DFT results

When CaMn$_2$As$_2$ in No. 164 (-2% (0001) biaxial strain) is calculated with DFT-PBEsol, the largest atomic spin magnetic moment is 3.376 μ_B.

We ran Tersoff (force field) on ordered Ge$_{0.2}$Si$_{0.8}$ in No. 160 (-0.75% (0001) biaxial strain) and found that its mean atomic volume is 20 Å3/atom.

When CoAuSn$_8$ in No. 21 is calculated with vdW-DF-cx, the formation energy per atom is -0.1 eV per atom.

When ordered Si$_{0.5}$Ge$_{0.5}$ in No. 40 (uniaxial strain ε = -1% along [010]) is calculated with DFT-PBEsol, the unit-cell edge length a is 3.943 Å, the b-axis lattice constant is 10.99 Å, the length of lattice vector c is 7.883 Å, the mass per unit volume is 3.916 g/cm³, the mean distance to the closest neighbouring atom is 2.378 Å and the shortest Si–neighbor distance in the first coordination shell is 2.363 Å.

We ran BLYP on TiW$_3$C$_2$ in No. 194 and found that its mean density of states in a window of roughly ±0.4 eV centred on E$_F$ is 0.790 states/eV per atom.

We ran DFT (LDA) on CsGeI3 in P4/mbm (remark: doubtful: it includes the strain energy of another functional's geometry) and found that its formation energy per atom is -1.1 eV per atom.

When Li$_2$PbO$_2$ in No. 19 is calculated with DFT (LDA) (remark: doubtful: it includes the strain energy of another functional's geometry), the formation energy per atom is -1.7 eV per atom.

We ran MACE-MPA-0 (machine-learned potential) on a two-dimensional (2D) nanosheet of CaCdCl$_4$ (at the lattice parameters of CaZnCl$_4$) and found that its minimum optical phonon frequency ω$_{min}$ at the Γ point (imaginary modes negative) is 53.21 cm⁻¹.

We ran DFT-PBEsol on diamond cubic Sn and found that its mean density of states in a window of roughly ±0.2 eV centred on E$_F$ is 0.071 states/eV per atom.

We ran DFT-PBEsol on ordered Hf$_{0.5}$Zr$_{0.5}$O$_2$ in No. 11 (+2% biaxial strain parallel to (001), zero out-of-plane strain) and found that its electron effective mass m* is 0.85 mₑ.

We ran DFT-r2SCAN on Pb$_3$Ge$_2$Sn in No. 156 (remark: doubtful: it includes the strain energy of another functional's geometry) and found that its formation energy per atom is 0.2 eV per atom.

When AlCu in No. 166 (+2.4% biaxial strain parallel to (10$\bar{1}$0), zero out-of-plane strain) is calculated with DFT-PBE, the calculated electronic band gap is 0.0 eV. Experimentally, unstrained AlCu (body-centered orthorhombic) has a band gap of 0 eV (metallic, no gap).